DFT results

SevenNet-0 (machine-learned potential) predicts that trigonal HfO4Si in P-3m1 has an enthalpy of formation of -2.94 eV/atom. In experiments on HfO4Si (hafnon (zircon structure), I41/amd), the formation enthalpy is -2050.6 kJ/mol (298 K, drop solution calorimetry).
PBEsol gives tetragonal CaO6Ru2Sr in I-42m (+3% axial strain in the [110] direction) a density of states N(E) averaged over approximately EF ± 0.2 eV of 0.741 states/eV per atom, a spin polarisation in the vicinity of the Fermi level of -23.61 %, a largest on-site spin moment of 0.184 μB, an elastic strain energy of 2.689 meV atom⁻¹ and a stress along the uniaxial loading direction (positive for tension) of 2.818 GPa.
PBE+U predicts that orthorhombic FeGe2HgO6 in C222 has a lattice constant a of 6.114 Å, a cell length b of 10.68 Å and a c of 5.326 Å.
rVV10 predicts that cubic Cu in Fm-3m (remark: doubtful) has a vL (polycrystal) of 4.871 km/s, a polycrystalline transverse sound velocity of 2.381 km/s and a Debye temperature (elastic) of 346.7 K. When Cu (Fm-3m) is measured, the longitudinal speed of sound is 4.76 km/s (293 K, ultrasonic), the transverse speed of sound is 2270 m/s (298 K, rolled) and the Debye temperature is 320 K (calorimetric).
PET-OMat-S (machine-learned potential) gives IrCo6 in Cmcm (remark: without LO-TO splitting) a maximum zone-center phonon frequency (no LO-TO splitting) of 313 cm-1.
PBE predicts that monoclinic GeSi4 in Cm (under biaxial strain of +1% in the (100) plane) has a lattice constant a of 12.96 Å, a cell length b of 3.950 Å, a c of 9.669 Å, a mass density of 2.865 g/cm3, a mean nearest-neighbour distance of 2.388 Å and a shortest Ge–neighbor distance in the first coordination shell of 2.428 Å.
PBEsol predicts that CoPdGeSi in Pmn21 has an enthalpy of formation of -0.46 eV/atom.
PBEsol predicts that ReO3-type AlF3 (under biaxial strain of -0.75% in the (111) plane) has a calculated band-gap energy of 7.62 eV. In experiments on unstrained AlF3 (R-3c), the band gap is 11.0 eV (approximate value).